[r²SCAN] CaCu2Zn2 (I4/mmm, #139): theoretical band gap = 0.0 eV
[MACE-MPA-0+D3(BJ) (machine-learned potential)] AgInSe3SnTe (P1, #1): bulk modulus = 32 GPa